Simulation summary

Calculations on triclinic ordered In0.375Ga0.125Al0.5N (space group P1, triclinic) with PBE yield a ΔH_mix relative to GaAlN2 (Cm) and InAlN2 (Cm) of 12.73 meV per atom. Calculations on triclinic ordered In0.125Ga0.375Al0.5N (space group P1, triclinic) with PBE yield a ΔH_mix relative to GaAlN2 (Cm) and InAlN2 (Cm) of 14.89 meV per atom.